{"formula": "Sb2S3", "sg": "C2/m", "case": "sheet, 2 layers", "xc": "PBE", "ionization energy [eV]": 5.71}